Calculated properties

With r2SCAN+rVV10, we obtain for a regular Si-N bond near the interface of nitrided SiO2 on the polar faces of 4H-SiC (0.3 Å into the amorphous SiO2 from interface 1, the Si face, (0001), of 4H-SiC against nitrided SiO2, total charge 0, reaction: Si-N + NH3 → Si-NH2 + H-N) (remark: one path at one site in one model; more than one step, with one saddle converged; not checked against measurements) an energy of the transition state with respect to the neutral site plus free NH$_{3}$ of 2.85 eV.